Calculated properties

Compound & System & Method & Remark & XPS chemical shift of Hf 4f7/2 from the substrate component [eV] \\
\hline
hydroxyl-covered monoclinic HfO$_{2}$($\bar{1}$11) with OH densities of 2.3 nm⁻² (terminal) and 2.3 nm⁻² (bridging) & surface Hf atom (bonded to 7 O; 1.9 Å below the adsorbate-free surface's top heavy atom) beside reacted ClF3 (split into ClF2 (on Hf) and F (on Hf)), adsorbed at an areal density of 0.76/nm² & PBEsol ΔSCF on r2SCAN+rVV10 geometries & its lab check passed, but had no case like this; other products may be lower; less sure for a transition metal in a compound & 0.15 \\